Calculated properties

r2SCAN+rVV10 predicts that BaK6P8O20 (space group #2) has a heat of formation of -2.3 eV per atom.
Experiment gives Zn2P2O7 (C2/c) a formation enthalpy of -600 kcal/mol (single crystal, 298.15 K). hybrid DFT (HSE06) predicts that β-Zn2P2O7 has a heat of formation of -2.1 eV per atom.
r2SCAN+D4 predicts that tetragonal zircon BiVO4 (space group I41/amd) has a heat of formation of -2.2 eV per atom.
r2SCAN+rVV10 gives CsScSe2 (space group R-3m) a heat of formation of -1.9 eV per atom.
DFT (r2SCAN) predicts that BeLi2Si (space group #194) has a heat of formation of -0.2 eV per atom.
DFT (r2SCAN) gives MoInCuO5 (space group #5) a heat of formation of -1.6 eV per atom.
DFT (r2SCAN) gives Fe2NaAs2 (space group #139) a heat of formation of -0.3 eV per atom.
DFT (r2SCAN) gives KAlF4 (space group Ima2) a heat of formation of -3.6 eV per atom.